DFT results

rev-vdW-DF2 run on α-cristobalite SiO₂(101) slab bearing 4.9 single silanols (≡Si-OH) per square nanometer of surface, band of the Si-O stretch of OH bonded to Si (mixed with the motion of the slab's own bonds; 4 modes per cell) at the reacting site after the step O-H* + SiMe3Cl → O-SiMe2Cl* + CH4, simulation cell of 1.6 nm² (remark: such values missed their lab check in r2SCAN+rVV10; the product may have lower forms) finished: intensity-weighted band centre (harmonic) = 946 cm-1